trigonal Ru₃CuAl₂ [P-3m1, #164]
functional: DFT-PBEsol
minimum optical phonon frequency ω_min at the Γ point (imaginary modes negative): 132.4 cm-1